Calculated properties

cubic Mn3AlC (Pm-3m, no. 221) was studied in LDA, where its energy gain of the lowest magnetic state found (collinear or noncollinear) over the trial's own order equals 23.2 meV per magnetic atom, its net magnetic moment per magnetic atom with unconstrained spin directions equals 1.68 μ_B, its magnetization allowing for noncollinear spins equals 0.95 T and its energy gain of the most stable spin configuration, collinear or otherwise, over ferromagnetic alignment equals 0.0 meV per magnetic atom.
Within r²SCAN, monoclinic AgCdF4 (P2_1/c, no. 14) is found to have a magnetic moment per atom of 0.00 μ_B/atom.
Within r²SCANh, triclinic Mg3ZnBeSe5 (P1, no. 1) is found to have a volume per atom of 23.4 A^3/atom.
Within r²SCAN+U, cubic Cs2MnF6 (Fm-3m, no. 225) is found to have a ρ_calc of 4.03 g cm⁻³ and a decomposition energy ΔEd (compound minus competing phases) of -63 meV/atom. In the lab, it shows a density of 4.068 g/cm³ (K2PtCl6 type, X-ray density).
Within r²SCAN+U, monoclinic NiMnO(PO4) (C2/c, no. 15) is found to have a volume per atom of 10.9 A^3/atom.
Within HSE06, tetragonal Rb2AuI (P4/mmm, no. 123) is found to have a calculated Eg^dir of 2.87 eV.
Within r²SCAN+rVV10, tetragonal ordered Cs0.5Rb0.5PaS3 (P4/mmm, no. 123) is found to have a magnetic moment per atom of 0.00 μ_B/atom.
monoclinic LaB2N3 (Cm, no. 8) was studied in r²SCAN, where its volume per atom equals 11.4 A^3/atom.
Within HSE06, rhombohedral TlBiCd2O6 (R3, no. 146) is found to have a calculated Eg^dir of 1.05 eV.
monoclinic Li10O3I4 (C2/m, no. 12) was studied in PBE, where its ρ_calc equals 3.37 g cm⁻³, its decomposition energy ΔEd (compound minus competing phases) equals 39 meV/atom and its atomisation energy per atom equals 3.32 eV/atom.
Within r²SCAN, monoclinic BaBi2O4 (C2/m, no. 12) is found to have a magnetic moment per atom of 0.00 μ_B/atom.
Within r²SCAN, tetragonal CaPdF4 (I4/mcm, no. 140) is found to have a magnetic moment per atom of 0.00 μ_B/atom.